Simulation summary

compound & space group & case & method & result \\
\hline
tetragonal AgAlCuInTe4 & I-4, #82 & - & evGW0@r2SCAN & calculated band gap 0.81 eV \\
SrHI (strontium hydride iodide) & - & 2D slab & r2SCAN+rVV10 & EA 2.36 eV \\